Calculated properties

* La8P4S3 [C2/m, monoclinic]: HSE06 formation energy -1.95 eV/atom
* Hf2NbCN2 [I4mm, tetragonal]: HSE06 density of states within about 0.2 eV of the Fermi level 0.256 states/eV per atom
* Sr-Ni compound Sr2Ni3 [Cmce, orthorhombic], (110) slab, 6.7 Å thin film: r2SCAN+rVV10 surface energy 1.14 J/m2
* Nb-V-Mo compound NbVMo6 [P4/mmm, tetragonal], titanium replacing molybdenum (Ti_{Mo}) (site 2 of 3), 1 of 24 replaced: r2SCAN+SOC density of states within about 0.4 eV of the Fermi level 0.565 states/eV per atom